Calculated properties

r²SCAN predicts that CaCu₃Rh₄O₁₂ in Im3̄ has an imaginary part of the dielectric constant due to interband transitions at 3 eV of 9.2 and an imaginary part of the dielectric constant due to interband transitions at 5 eV of 4.8. r²SCAN predicts that La₆CN₃F₂ in C2/m has an imaginary part of the dielectric constant due to interband transitions at 0.5 eV of 27, an imaginary part of the dielectric constant due to interband transitions at 0.75 eV of 17, an imaginary part of the dielectric constant due to interband transitions at 1 eV of 7.5, an imaginary part of the dielectric constant due to interband transitions at 1.25 eV of 4.2, an imaginary part of the dielectric constant due to interband transitions at 1.5 eV of 3.9 and an imaginary part of the dielectric constant due to interband transitions at 2 eV of 3.0. r²SCAN gives Ag₂Sn in I4/mmm an imaginary part of the dielectric constant due to interband transitions at 3 eV of 13 and an imaginary part of the dielectric constant due to interband transitions at 5 eV of 3.3. r²SCAN gives YNi₄CuSn₂ in R3̄m an imaginary part of the dielectric constant due to interband transitions at 0.5 eV of 95, an imaginary part of the dielectric constant due to interband transitions at 0.75 eV of 45, an imaginary part of the dielectric constant due to interband transitions at 1 eV of 26, an imaginary part of the dielectric constant due to interband transitions at 1.25 eV of 22, an imaginary part of the dielectric constant due to interband transitions at 1.5 eV of 17 and an imaginary part of the dielectric constant due to interband transitions at 2 eV of 15. r²SCAN gives Th₂Rh₆B in Fm3̄m an imaginary part of the dielectric constant due to interband transitions at 3 eV of 14 and an imaginary part of the dielectric constant due to interband transitions at 5 eV of 18. r²SCAN gives CrCoIr₆ in P4/mmm an imaginary part of the dielectric constant due to interband transitions at 3 eV of 22 and an imaginary part of the dielectric constant due to interband transitions at 5 eV of 7.7. r²SCAN predicts that YMgZn in Pnma has an imaginary part of the dielectric constant due to interband transitions at 0.5 eV of 57, an imaginary part of the dielectric constant due to interband transitions at 0.75 eV of 34, an imaginary part of the dielectric constant due to interband transitions at 1 eV of 25, an imaginary part of the dielectric constant due to interband transitions at 1.25 eV of 20, an imaginary part of the dielectric constant due to interband transitions at 1.5 eV of 17 and an imaginary part of the dielectric constant due to interband transitions at 2 eV of 14. r²SCAN predicts that Gd3ZrO in Pm-3m has an imaginary part of the dielectric constant due to interband transitions at 0.5 eV of 68, an imaginary part of the dielectric constant due to interband transitions at 0.75 eV of 41, an imaginary part of the dielectric constant due to interband transitions at 1 eV of 33, an imaginary part of the dielectric constant due to interband transitions at 1.25 eV of 31, an imaginary part of the dielectric constant due to interband transitions at 1.5 eV of 24 and an imaginary part of the dielectric constant due to interband transitions at 2 eV of 18. r²SCAN gives CoFeS₄ in P2/m an imaginary part of the dielectric constant due to interband transitions at 0.5 eV of 13, an imaginary part of the dielectric constant due to interband transitions at 0.75 eV of 11, an imaginary part of the dielectric constant due to interband transitions at 1 eV of 6.4, an imaginary part of the dielectric constant due to interband transitions at 1.25 eV of 5.0, an imaginary part of the dielectric constant due to interband transitions at 1.5 eV of 6.9 and an imaginary part of the dielectric constant due to interband transitions at 2 eV of 9.5. r²SCAN gives La₄Cu₂Ag₅ in P2/m an imaginary part of the dielectric constant due to interband transitions at 3 eV of 8.2 and an imaginary part of the dielectric constant due to interband transitions at 5 eV of 4.9. r²SCAN predicts that Ag₄In₂Ga in P3m1 has an imaginary part of the dielectric constant due to interband transitions at 0.5 eV of 123, an imaginary part of the dielectric constant due to interband transitions at 0.75 eV of 75, an imaginary part of the dielectric constant due to interband transitions at 1 eV of 47, an imaginary part of the dielectric constant due to interband transitions at 1.25 eV of 35, an imaginary part of the dielectric constant due to interband transitions at 1.5 eV of 24 and an imaginary part of the dielectric constant due to interband transitions at 2 eV of 15. r²SCAN predicts that CaPdAl₃ in P2₁/m has an imaginary part of the dielectric constant due to interband transitions at 3 eV of 11 and an imaginary part of the dielectric constant due to interband transitions at 5 eV of 4.9. r²SCAN gives ordered Sr₀.₂Ca₀.₈Mg in P4/mmm an imaginary part of the dielectric constant due to interband transitions at 0.5 eV of 14, an imaginary part of the dielectric constant due to interband transitions at 0.75 eV of 5.7, an imaginary part of the dielectric constant due to interband transitions at 1 eV of 9.9, an imaginary part of the dielectric constant due to interband transitions at 1.25 eV of 11, an imaginary part of the dielectric constant due to interband transitions at 1.5 eV of 8.3 and an imaginary part of the dielectric constant due to interband transitions at 2 eV of 9.6. r²SCAN gives ZnAlCr₄S₈ in F4̄3m an imaginary part of the dielectric constant due to interband transitions at 0.5 eV of 5.3, an imaginary part of the dielectric constant due to interband transitions at 0.75 eV of 5.5, an imaginary part of the dielectric constant due to interband transitions at 1 eV of 0.74, an imaginary part of the dielectric constant due to interband transitions at 1.25 eV of 0.20, an imaginary part of the dielectric constant due to interband transitions at 1.5 eV of 0.11 and an imaginary part of the dielectric constant due to interband transitions at 2 eV of 2.0. r²SCAN predicts that Hf6Zn5Ga in Immm has an imaginary part of the dielectric constant due to interband transitions at 0.5 eV of 31, an imaginary part of the dielectric constant due to interband transitions at 0.75 eV of 28, an imaginary part of the dielectric constant due to interband transitions at 1 eV of 23, an imaginary part of the dielectric constant due to interband transitions at 1.25 eV of 22, an imaginary part of the dielectric constant due to interband transitions at 1.5 eV of 27 and an imaginary part of the dielectric constant due to interband transitions at 2 eV of 28. r²SCAN predicts that Zr2V3W in R-3m has an imaginary part of the dielectric constant due to interband transitions at 0.5 eV of 93, an imaginary part of the dielectric constant due to interband transitions at 0.75 eV of 60, an imaginary part of the dielectric constant due to interband transitions at 1 eV of 38, an imaginary part of the dielectric constant due to interband transitions at 1.25 eV of 34, an imaginary part of the dielectric constant due to interband transitions at 1.5 eV of 33 and an imaginary part of the dielectric constant due to interband transitions at 2 eV of 35. r²SCAN gives Ti₂RhPt₅ in Pbam an imaginary part of the dielectric constant due to interband transitions at 0.5 eV of 24, an imaginary part of the dielectric constant due to interband transitions at 0.75 eV of 40, an imaginary part of the dielectric constant due to interband transitions at 1 eV of 42, an imaginary part of the dielectric constant due to interband transitions at 1.25 eV of 33, an imaginary part of the dielectric constant due to interband transitions at 1.5 eV of 31 and an imaginary part of the dielectric constant due to interband transitions at 2 eV of 42. r²SCAN gives Ag₂AuGa₂ in C2/c an imaginary part of the dielectric constant due to interband transitions at 0.5 eV of 102, an imaginary part of the dielectric constant due to interband transitions at 0.75 eV of 73, an imaginary part of the dielectric constant due to interband transitions at 1 eV of 45, an imaginary part of the dielectric constant due to interband transitions at 1.25 eV of 42, an imaginary part of the dielectric constant due to interband transitions at 1.5 eV of 34 and an imaginary part of the dielectric constant due to interband transitions at 2 eV of 25. r²SCAN predicts that Pd₅ZnS in P4/mmm has an imaginary part of the dielectric constant due to interband transitions at 3 eV of 13 and an imaginary part of the dielectric constant due to interband transitions at 5 eV of 4.8. r²SCAN gives Sr₂Pd₄InGe₃ in P4̄m2 an imaginary part of the dielectric constant due to interband transitions at 0.5 eV of 84, an imaginary part of the dielectric constant due to interband transitions at 0.75 eV of 49, an imaginary part of the dielectric constant due to interband transitions at 1 eV of 31, an imaginary part of the dielectric constant due to interband transitions at 1.25 eV of 23, an imaginary part of the dielectric constant due to interband transitions at 1.5 eV of 17 and an imaginary part of the dielectric constant due to interband transitions at 2 eV of 11. r²SCAN gives Ag₂ZnAl in Cm an imaginary part of the dielectric constant due to interband transitions at 3 eV of 13 and an imaginary part of the dielectric constant due to interband transitions at 5 eV of 3.2. r2SCAN+rVV10 predicts that La₄OsRhCl₂ in P2/m has an imaginary part of the dielectric constant due to interband transitions at 3 eV of 13 and an imaginary part of the dielectric constant due to interband transitions at 5 eV of 6.7. r²SCAN gives CaCoIr in Imma an imaginary part of the dielectric constant due to interband transitions at 0.5 eV of 39, an imaginary part of the dielectric constant due to interband transitions at 0.75 eV of 29, an imaginary part of the dielectric constant due to interband transitions at 1 eV of 26, an imaginary part of the dielectric constant due to interband transitions at 1.25 eV of 31, an imaginary part of the dielectric constant due to interband transitions at 1.5 eV of 25 and an imaginary part of the dielectric constant due to interband transitions at 2 eV of 23. r²SCAN gives IrO₂ in Pa3̄ an imaginary part of the dielectric constant due to interband transitions at 0.5 eV of 22, an imaginary part of the dielectric constant due to interband transitions at 0.75 eV of 22, an imaginary part of the dielectric constant due to interband transitions at 1 eV of 17, an imaginary part of the dielectric constant due to interband transitions at 1.25 eV of 15, an imaginary part of the dielectric constant due to interband transitions at 1.5 eV of 9.9 and an imaginary part of the dielectric constant due to interband transitions at 2 eV of 4.8. r²SCAN gives Ca₂NiCu₂ in Immm an imaginary part of the dielectric constant due to interband transitions at 0.5 eV of 46, an imaginary part of the dielectric constant due to interband transitions at 0.75 eV of 25, an imaginary part of the dielectric constant due to interband transitions at 1 eV of 24, an imaginary part of the dielectric constant due to interband transitions at 1.25 eV of 22, an imaginary part of the dielectric constant due to interband transitions at 1.5 eV of 18 and an imaginary part of the dielectric constant due to interband transitions at 2 eV of 12. r²SCAN predicts that ordered Ta₀.₅Nb₀.₅Fe₂ in F4̄3m has an imaginary part of the dielectric constant due to interband transitions at 0.5 eV of 57, an imaginary part of the dielectric constant due to interband transitions at 0.75 eV of 52, an imaginary part of the dielectric constant due to interband transitions at 1 eV of 37, an imaginary part of the dielectric constant due to interband transitions at 1.25 eV of 37, an imaginary part of the dielectric constant due to interband transitions at 1.5 eV of 31 and an imaginary part of the dielectric constant due to interband transitions at 2 eV of 32. r²SCAN predicts that Pd3Cu3Ag in P63/m has an imaginary part of the dielectric constant due to interband transitions at 0.5 eV of 63, an imaginary part of the dielectric constant due to interband transitions at 0.75 eV of 46, an imaginary part of the dielectric constant due to interband transitions at 1 eV of 31, an imaginary part of the dielectric constant due to interband transitions at 1.25 eV of 29, an imaginary part of the dielectric constant due to interband transitions at 1.5 eV of 24 and an imaginary part of the dielectric constant due to interband transitions at 2 eV of 18. r²SCAN predicts that BaAu2Ga3 in C2/m has an imaginary part of the dielectric constant due to interband transitions at 0.5 eV of 86, an imaginary part of the dielectric constant due to interband transitions at 0.75 eV of 55, an imaginary part of the dielectric constant due to interband transitions at 1 eV of 45, an imaginary part of the dielectric constant due to interband transitions at 1.25 eV of 32, an imaginary part of the dielectric constant due to interband transitions at 1.5 eV of 25 and an imaginary part of the dielectric constant due to interband transitions at 2 eV of 16. r²SCAN gives ZrNbRh₆ in P6₃/mmc an imaginary part of the dielectric constant due to interband transitions at 0.5 eV of 103, an imaginary part of the dielectric constant due to interband transitions at 0.75 eV of 68, an imaginary part of the dielectric constant due to interband transitions at 1 eV of 47, an imaginary part of the dielectric constant due to interband transitions at 1.25 eV of 33, an imaginary part of the dielectric constant due to interband transitions at 1.5 eV of 29 and an imaginary part of the dielectric constant due to interband transitions at 2 eV of 32. r²SCAN predicts that Ta₄MoAs₄ in I4/m has an imaginary part of the dielectric constant due to interband transitions at 0.5 eV of 63, an imaginary part of the dielectric constant due to interband transitions at 0.75 eV of 39, an imaginary part of the dielectric constant due to interband transitions at 1 eV of 30, an imaginary part of the dielectric constant due to interband transitions at 1.25 eV of 28, an imaginary part of the dielectric constant due to interband transitions at 1.5 eV of 27 and an imaginary part of the dielectric constant due to interband transitions at 2 eV of 20. r²SCAN predicts that Y6AgGa2 in Immm has an imaginary part of the dielectric constant due to interband transitions at 3 eV of 7.4 and an imaginary part of the dielectric constant due to interband transitions at 5 eV of 6.4. r²SCAN predicts that Ag₂Zn₅Ga₅ in C2/m has an imaginary part of the dielectric constant due to interband transitions at 0.5 eV of 204, an imaginary part of the dielectric constant due to interband transitions at 0.75 eV of 117, an imaginary part of the dielectric constant due to interband transitions at 1 eV of 83, an imaginary part of the dielectric constant due to interband transitions at 1.25 eV of 65, an imaginary part of the dielectric constant due to interband transitions at 1.5 eV of 52 and an imaginary part of the dielectric constant due to interband transitions at 2 eV of 29.